Task: estimate the DFT-PBEsol result for ordered Sc0.5Ga0.5YN2 in No. 166.
Answer: density 5.904 g/cc, average nearest-neighbor distance ⟨dNN⟩ 2.276 angstrom, cell length a 3.290 angstrom, lattice parameter c 31.38 angstrom and average nearest-neighbor distance around Y (CN = 6) 2.362 angstrom

In experiments on HgTe (F-43m), the density is 8.079 g/cm³ (single crystal, 290 K).
Task: estimate the DFT-r2SCAN result for wurtzite HgTe in No. 186.
Answer: density 7.648 g/cc, average nearest-neighbor distance ⟨dNN⟩ 2.848 angstrom, cell length a 4.644 angstrom, lattice parameter c 7.629 angstrom and average nearest-neighbor distance around Te (CN = 4) 2.850 angstrom

Q: What does DFT-PBEsol give for BaSrZrSnO6 in No. 99 ((1,1) superlattice)?
A: The density is 6.272 g/cc, the average nearest-neighbor distance ⟨dNN⟩ is 2.214 angstrom, the cell length a is 4.138 angstrom, the lattice parameter c is 8.208 angstrom, the average nearest-neighbor distance around Sn (CN = 6) is 2.057 angstrom and the average nearest-neighbor distance around Zr (CN = 6) is 2.071 angstrom.

Q: What does DFT-PBE give for ordered Al0.25In0.25Ga0.5Sb0.25As0.75 in No. 156 ((3,3) superlattice)?
A: The density is 4.871 g/cc, the average nearest-neighbor distance ⟨dNN⟩ is 2.549 angstrom, the cell length a is 4.221 angstrom, the lattice parameter c is 41.61 angstrom, the average nearest-neighbor distance around In (CN = 4) is 2.701 angstrom and the average nearest-neighbor distance around Al (CN = 4) is 2.553 angstrom.

Task: estimate the PBE+D3(BJ) result for HfSTe in P3m1.
Answer: density 7.449 g/cc, average nearest-neighbor distance ⟨dNN⟩ 2.647 angstrom, cell length a 3.734 angstrom, lattice parameter c 6.242 angstrom and average nearest-neighbor distance around Te (CN = 3) 2.881 angstrom

Task: estimate the DFT-PBEsol result for NiVPt in No. 129 ((1,1) superlattice).
Answer: density 11.68 g/cc, average nearest-neighbor distance ⟨dNN⟩ 2.390 angstrom, cell length a 4.019 angstrom, lattice parameter c 5.365 angstrom, average nearest-neighbor distance around Pt (CN = 4) 2.509 angstrom and average nearest-neighbor distance around V (CN = 4) 2.330 angstrom

Task: estimate the DFT-r2SCAN result for Ag3Au3InSn in No. 156 ((2,2) superlattice).
Answer: density 12.75 g/cc, average nearest-neighbor distance ⟨dNN⟩ 2.929 angstrom, cell length a 6.023 angstrom, lattice parameter c 9.521 angstrom, average nearest-neighbor distance around Sn (CN = 12) 2.994 angstrom and average nearest-neighbor distance around In (CN = 12) 2.979 angstrom

In the lab, Cs2SnBr6 (Fm-3m) shows a = 10.8 Å.
Task: estimate the DFT-r2SCAN result for vacancy-ordered double perovskite Cs2SnBr6 in Fm-3m.
Answer: density 4.336 g/cc, average nearest-neighbor distance ⟨dNN⟩ 2.909 angstrom, cell length a 10.98 angstrom and average nearest-neighbor distance for bromine atoms 2.630 angstrom

In the lab, AlP (F-43m) shows a density of 2.4 g/cm³ (cubic, 300 K) and a = 5.451 Å (sphalerite, 298 K).
Task: estimate the DFT-PBE result for cubic AlP.
Answer: density 2.305 g/cc, average nearest-neighbor distance ⟨dNN⟩ 2.385 angstrom, cell length a 5.507 angstrom and average nearest-neighbor distance around Al (CN = 4) 2.385 angstrom

Q: What does DFT-PBE give for LaGdGe2Sn2 in No. 25 ((2,2) superlattice)?
A: The density is 6.978 g/cc, the average nearest-neighbor distance ⟨dNN⟩ is 2.858 angstrom, the cell length a is 4.234 angstrom, the length of lattice vector b is 4.237 angstrom, the lattice parameter c is 18.01 angstrom and the average nearest-neighbor distance around La (CN = 12) is 3.469 angstrom.

Q: What does DFT-PBE give for Mo2NiAg in No. 25?
A: The density is 9.985 g/cc, the average nearest-neighbor distance ⟨dNN⟩ is 2.665 angstrom, the cell length a is 2.685 angstrom, the length of lattice vector b is 4.442 angstrom, the lattice parameter c is 4.999 angstrom and the average nearest-neighbor distance around Ni (CN = 12) is 2.759 angstrom.

Q: What does DFT-PBEsol give for MgCdHg2Te4 in Pc (2 + 2 superlattice)?
A: The density is 6.337 g/cc, the average nearest-neighbor distance ⟨dNN⟩ is 2.805 angstrom, the cell length a is 7.510 angstrom, the length of lattice vector b is 9.191 angstrom, the lattice parameter c is 7.959 angstrom and the interaxial angle β in the conventional cell is 90.00 deg.

Task: estimate the PBE+D3(BJ) result for MoVS2Te2 in No. 156.
Answer: density 6.442 g/cc, average nearest-neighbor distance ⟨dNN⟩ 2.485 angstrom, cell length a 3.326 angstrom, lattice parameter c 12.54 angstrom and average nearest-neighbor distance around Te (CN = 3) 2.702 angstrom

Task: estimate the PBE+D3(BJ) result for NbMoSe2S2 in No. 156 ((2,2) superlattice).
Answer: density 5.930 g/cc, average nearest-neighbor distance ⟨dNN⟩ 2.475 angstrom, cell length a 3.286 angstrom, lattice parameter c 12.30 angstrom, average nearest-neighbor distance around Se (CN = 3) 2.561 angstrom and average nearest-neighbor distance around S (CN = 3) 2.432 angstrom

Task: estimate the DFT-PBEsol result for TiVMo in Imma.
Answer: density 6.963 g/cc, average nearest-neighbor distance ⟨dNN⟩ 2.660 angstrom, cell length a 4.981 angstrom, length of lattice vector b 5.224 angstrom, lattice parameter c 7.139 angstrom and average nearest-neighbor distance around V (CN = 16) 3.015 angstrom

Q: What does DFT (LDA) give for ordered Mo3Si0.5Ge0.5 in No. 210 ((2,2) superlattice)?
A: The density is 9.766 g/cc, the average nearest-neighbor distance ⟨dNN⟩ is 2.503 angstrom, the cell length a is 9.726 angstrom, the average nearest-neighbor distance around Ge (CN = 12) is 2.730 angstrom and the average nearest-neighbor distance around Si (CN = 12) is 2.707 angstrom.

Q: What does DFT-PBE give for PtAu in No. 123 ((1,1) superlattice)?
A: The density is 19.50 g/cc, the average nearest-neighbor distance ⟨dNN⟩ is 2.852 angstrom, the cell length a is 2.852 angstrom, the lattice parameter c is 4.104 angstrom, the average nearest-neighbor distance around Pt (CN = 12) is 2.869 angstrom and the average nearest-neighbor distance around Au (CN = 12) is 2.869 angstrom.

Task: estimate the DFT-PBEsol result for ordered Hf1.5Zr1.5CN in No. 146 ((1,1) superlattice).
Answer: density 10.02 g/cc, average nearest-neighbor distance ⟨dNN⟩ 2.252 angstrom, cell length a 5.611 angstrom, average nearest-neighbor distance around Zr (CN = 4) 2.290 angstrom and average nearest-neighbor distance around Hf (CN = 4) 2.259 angstrom

Q: What does DFT-PBEsol give for ordered CdS0.5Te0.5 in No. 156?
A: The density is 5.447 g/cc, the average nearest-neighbor distance ⟨dNN⟩ is 2.600 angstrom, the cell length a is 4.351 angstrom, the lattice parameter c is 7.147 angstrom and the average nearest-neighbor distance around Te (CN = 4) is 2.771 angstrom.

Task: estimate the DFT-PBE result for Hg2MgZnSe2Te2 in Pmm2 (1 + 1 superlattice).
Answer: density 6.053 g/cc, average nearest-neighbor distance ⟨dNN⟩ 2.661 angstrom, cell length a 4.435 angstrom, length of lattice vector b 4.462 angstrom, lattice parameter c 12.53 angstrom and average nearest-neighbor distance around Zn (CN = 4) 2.619 angstrom

Task: estimate the DFT-PBE result for ordered Mo0.5W0.5O3 in No. 225 ((1,1) superlattice).
Answer: density 5.568 g/cc, average nearest-neighbor distance ⟨dNN⟩ 1.910 angstrom, cell length a 7.653 angstrom, average nearest-neighbor distance around W (CN = 6) 1.918 angstrom and average nearest-neighbor distance around Mo (CN = 6) 1.909 angstrom

Q: What does PBE+D3(BJ) give for AlBNP in No. 187?
A: The density is 2.443 g/cc, the average nearest-neighbor distance ⟨dNN⟩ is 1.823 angstrom, the cell length a is 3.158 angstrom, the lattice parameter c is 6.513 angstrom and the average nearest-neighbor distance around P (CN = 3) is 1.823 angstrom.

Task: estimate the DFT-PBE result for ordered CsNaTe0.5S0.5 in No. 11 ((2,2) superlattice).
Answer: density 3.606 g/cc, average nearest-neighbor distance ⟨dNN⟩ 3.177 angstrom, cell length a 8.379 angstrom, length of lattice vector b 5.093 angstrom, lattice parameter c 10.18 angstrom and interaxial angle β in the conventional cell 90.12 deg

Q: What does DFT-PBE give for InSn in No. 123 ((1,1) superlattice)?
A: The density is 6.992 g/cc, the average nearest-neighbor distance ⟨dNN⟩ is 3.348 angstrom, the cell length a is 3.517 angstrom, the lattice parameter c is 4.483 angstrom, the average nearest-neighbor distance around In (CN = 12) is 3.404 angstrom and the average nearest-neighbor distance around Sn (CN = 12) is 3.404 angstrom.

Q: What does DFT-PBE give for ordered Ba0.5Sr0.5Hf0.5Zr0.5O3 in No. 123 ((2,2) superlattice)?
A: The density is 6.679 g/cc, the average nearest-neighbor distance ⟨dNN⟩ is 2.255 angstrom, the cell length a is 4.187 angstrom, the lattice parameter c is 16.75 angstrom, the average nearest-neighbor distance around Zr (CN = 6) is 2.098 angstrom and the average nearest-neighbor distance around Hf (CN = 6) is 2.089 angstrom.

Q: What does DFT-r2SCAN give for YTaGe2 in No. 26?
A: The density is 9.077 g/cc, the average nearest-neighbor distance ⟨dNN⟩ is 2.690 angstrom, the cell length a is 3.943 angstrom, the length of lattice vector b is 5.412 angstrom, the lattice parameter c is 7.116 angstrom and the average nearest-neighbor distance around Ge (CN = 2) is 2.622 angstrom.

Q: What does DFT-PBEsol give for AlInPBr in No. 6 ((4,4) superlattice)?
A: The density is 4.221 g/cc, the average nearest-neighbor distance ⟨dNN⟩ is 2.505 angstrom, the cell length a is 4.651 angstrom, the length of lattice vector b is 3.969 angstrom, the lattice parameter c is 21.54 angstrom and the interaxial angle β in the conventional cell is 90.21 deg.

Q: What does DFT-r2SCAN give for ordered Zr2CSe0.5S0.5 in No. 164 ((2,2) superlattice)?
A: The density is 6.485 g/cc, the average nearest-neighbor distance ⟨dNN⟩ is 2.437 angstrom, the cell length a is 3.453 angstrom and the lattice parameter c is 24.79 angstrom.

Q: What does DFT-PBEsol give for AgAu in No. 156 ((4,4) superlattice)?
A: The density is 15.05 g/cc, the average nearest-neighbor distance ⟨dNN⟩ is 2.864 angstrom, the cell length a is 2.870 angstrom, the lattice parameter c is 18.85 angstrom, the average nearest-neighbor distance around Ag (CN = 12) is 2.867 angstrom and the average nearest-neighbor distance around Au (CN = 12) is 2.885 angstrom.

Task: estimate the DFT-r2SCAN result for ZrSnS3Te in No. 1 ((3,3) superlattice).
Answer: density 3.620 g/cc, average nearest-neighbor distance ⟨dNN⟩ 2.468 angstrom, cell length a 6.024 angstrom, length of lattice vector b 6.266 angstrom, lattice parameter c 16.23 angstrom and average nearest-neighbor distance around Sn (CN = 4) 2.501 angstrom

Task: estimate the DFT-PBEsol result for Bi2FeRuO6 in No. 146 ((2,2) superlattice) (remark: doubtful).
Answer: density 9.175 g/cc, average nearest-neighbor distance ⟨dNN⟩ 2.073 angstrom, cell length a 5.617 angstrom, lattice parameter c 26.66 angstrom, average nearest-neighbor distance around Ru (CN = 6) 2.022 angstrom and average nearest-neighbor distance around Fe (CN = 6) 2.043 angstrom

Task: estimate the DFT-PBEsol result for ordered Mo0.5W0.5B4 in No. 47 ((1,1) superlattice).
Answer: density 7.225 g/cc, average nearest-neighbor distance ⟨dNN⟩ 1.864 angstrom, cell length a 2.951 angstrom, length of lattice vector b 4.949 angstrom, lattice parameter c 5.765 angstrom and average nearest-neighbor distance around W (CN = 12) 2.275 angstrom